First-principles data

B-doped GaN (P63mc, 6.25% of Ga sites substituted, 2.7×10²¹ cm⁻³), periodic array of neutral dopants, at the undoped r2SCAN lattice by r2SCAN meta-GGA (remark: not checked against measurements) -> average linear lattice strain if the cell were allowed to relax -1.100 %, Δc/c upon cell relaxation -1.186 %, eigenstrain perpendicular to the c axis -1.057 %, doping-induced linear strain coefficient β (ε = βN) -4.00 Å3, computed lattice-strain component of ΔE_g upon doping 0.226 eV
c-In2O3, Au_In, on the In site with 6 O neighbours at a mean 2.18 Å, net spin 1 μB at charge +1 and 0 μB at charge 0, in a metastable form at charge 0 by HSE06 hybrid DFT (remark: one charge is never the lowest (negative U)) -> (+/0) defect level above the top of the valence band 1.60 eV, (+/0) defect level below the bottom of the conduction band 1.00 eV
hexagonal La2O3 (P-3m1), Cr on La's site, net spin 1 μB at charge +2 and 2 μB at charge +1 by r2SCAN meta-GGA (remark: from an extrapolated curve; such barriers missed their lab check, and real ones can be far lower) -> classical electron capture barrier at charge +2 from the configuration coordinate diagram 1.02 eV
one Cu adatom at the A step of Mg(0001), the step with a square microfacet by r2SCAN+rVV10 (remark: this method missed its lab check on metal adatoms; one such structure, met by chance) -> E_ads relative to the isolated atom, incorporated or surface-restructured configuration -3.611 eV
AsGa, B_i, charge -1, no free-carrier scattering, 1e20 defects/cm³ by r2SCAN + T-matrix and Boltzmann transport (remark: this method missed its lab check on dopants that give free carriers; the defect's scattering is probably a little low) -> average defect scattering rate of 0.5 THz phonons from the force-constant difference alone 0.27 ns⁻¹, average defect scattering rate of 1 THz phonons from the force-constant difference alone 7.5 ns⁻¹, average defect scattering rate of 1.5 THz phonons from the force-constant difference alone 82 ns⁻¹, average defect scattering rate of 2 THz phonons from the force-constant difference alone 110 ns⁻¹, average defect scattering rate of 3 THz phonons from the force-constant difference alone 120 ns⁻¹, average defect scattering rate of 4 THz phonons from the force-constant difference alone 88 ns⁻¹
amorphous gallium zinc oxide with an atomic Ga:Zn ratio of 1:5, O atom (neighbours Zn at 1.89 Å (which has 2 O), Zn at 2.00 Å (4 O), Zn at 2.02 Å (4 O), Zn at 2.04 Å (4 O); 3.28 Å from the defect) at an O vacancy holding one H (charge 0; as H on metal; the missing O was bonded to 4 Zn; nearest metals Zn at 1.9 Å, Zn at 2.0 Å, Zn at 2.1 Å, Zn at 2.4 Å and Zn at 3.6 Å) by HSE06 on r2SCAN geometries (remark: a learned potential made the glass; this form is never the stable one in HSE06) -> integrated s spin density within the atom's PAW sphere 0.005 electrons, spin-up minus spin-down p occupancy of the atom's PAW sphere 0.042 electrons
a-InGaZnO4 (cooling rate 3 K/ps), O atom (neighbours In at 2.06 Å (which has 5 O), Zn at 2.07 Å (5 O), In at 2.19 Å (6 O), In at 2.55 Å (6 O)), defect-free, quenched sample 6, 1 eV broadening, energy scale calibrated to ZnO's measured peak by r2SCAN with a full core hole (remark: such values missed their lab check; a learned potential made the glass) -> rising-edge energy at 0.25 Mb in the O K-edge absorption spectrum 531.44 eV, O K-edge XAS intensity-weighted average energy (IWAE, 528–548 eV) 538.23 eV, photon energy of the 1st of 4 absorption maxima at the oxygen K edge 534.4 eV, O K-edge absorption peak energy (2nd of 4 peaks) 536.8 eV, hν at O K-edge XAS peak 3 of 4 543.0 eV, O K-edge XAS peak position (4th of 4 peaks) 544.7 eV
unmodified ZrO2(001) in the monoclinic phase, ordered monolayer of the amine C6H7N (R-NH2 → RNH2*, R = phenyl), 3.73 molecules per nm², 1 per cell by optB88-vdW on rev-vdW-DF2 geometries (remark: not checked against measurements; the surface may rebuild to a lower form) -> ΔE_rxn per molecule (vs uncoated surface + gas, negative if favourable) -1.76 eV
metathesis reaction MoI4(g) + SiH3N(CH3)2(g) → Mo(N(CH3)2)I3(g) + SiH3I(g) by transition-state theory with Eckart tunneling on PBE0-D3(BJ)//ωB97X-D3(BJ) (remark: not checked against measurements) -> common logarithm of the high-pressure limiting rate coefficient in cm³ molecule⁻¹ s⁻¹ at 100 °C -18.8, common logarithm of the high-pressure limiting rate coefficient in cm³ molecule⁻¹ s⁻¹ at 200 °C -18.1, common logarithm of the high-pressure limiting rate coefficient in cm³ molecule⁻¹ s⁻¹ at 300 °C -17.7, common logarithm of the high-pressure limiting rate coefficient in cm³ molecule⁻¹ s⁻¹ at 400 °C -17.3
a single Ag adatom on Hf(0001) by transition-state theory on r2SCAN+rVV10 with PBEsol's prefactor (remark: this method missed its lab check on barriers; the slab's magnetism may be an artefact) -> single-path hopping rate in the most favourable direction at 25 °C 1.8e+10 s⁻¹, single-path hopping rate in the most favourable direction at 100 °C 4.3e+10 s⁻¹
hydroxylated monoclinic HfO2(-111), with 2.3 terminal OH and 2.3 bridging OH per nm², C atom (in C10H24N3W; bonded to 3 H and N; one of 2 alike) of the adsorbed product of the step O-H* + W(NtBu)2(NMe2)2 → O-W(NtBu)2(NMe2)* + HNMe2, coverage 0.76 per nm² by r2SCAN+rVV10 (remark: the product may have lower forms) -> smallest bond length d(C–H) 1.09 angstrom, largest bond length d(C–H) 1.10 angstrom, C-N bond distance 1.49 angstrom, vertical distance above the highest heavy atom of the adsorbate-free surface 1.2 angstrom
freestanding (110)-oriented film of rocksalt AlN (Fm-3m, 10 cation layers thick), 2×2 cell, with 5 H2O taken up on each face per 46 Å² cell by one-shot HSE06 on r2SCAN+rVV10 orbitals and geometries (remark: not checked against measurements) -> energy relative to bulk wurtzite (P63mc) and isolated H2O at 0 K -31.1 meV per cation, E_parent − E_wurtzite, wurtzite being P63mc 314.4 meV per cation